| Compound | Case | Method | Remark | Result |
|---|---|---|---|---|
| bare MgO (100) substrate | O atom (bonded to H and O, and to Mg of the surface; donating an H bond to O; one of 2 alike) of intact adsorbed H2O2, coverage 0.71 per nm² | r2SCAN+rVV10 | - | bond length d(O-H) 1.02 angstrom; length of the O–O bond 1.47 angstrom; bond length between adsorbate O and surface Mg 2.35 angstrom; donated H-bond length (H···O) 1.57 angstrom; perpendicular height above the outermost heavy atom of the adsorbate-free substrate 2.1 angstrom |
| *CH2C(O)CHO → *CH2C(O)CO + *H over Cu(111) | - | r2SCAN+rVV10//rev-vdW-DF2 | not checked against measurements | surface reaction energy ΔE, each adsorbate in its own cell 0.45 eV |